| crystal | space group | system | theory | remark | result |
|---|---|---|---|---|---|
| B20 PtAl | - | Mn dopant on a Pt site (Mn_Pt), substituted fraction x = 1/16 | DFT (PBEsol) | - | cell parameter a 4.869 Å; average distance from the dopant site to its 7 nearest neighbors 2.649 Å; volumetric strain based on volume per atom 0.064 % |
| Ag4 Si1 | Cc, #9 | Al dopant on a Si site (Al_Si), substituted fraction x = 1/6 | BEEF-vdW | doubtful: it includes the strain energy of another functional's geometry | substitution energy E_sub -0.12 eV |